[r2SCAN+rVV10] orthorhombic (Pca2_1) Hf0.5Zr0.5O2(001) ferroelectric capacitor with Mo(110) electrodes at zero bias, 8 cation planes thick, ordered alloy, bcc Mo strained to fit the film, abrupt single-domain model, polarization counted from cubic fluorite, with Pt in place of the metal of the electrode's first plane at its top interface, polarized toward the top interface, at the interface that the polarization points away from (remark: not checked against measurements; an electrode reconstructed): areal number density of film Zr to electrode Mo contacts = 12.6 per nm², d_min(Zr_film–Mo_electrode) = 2.98 angstrom, mean interfacial bond length between film Zr and electrode Mo = 3.40 angstrom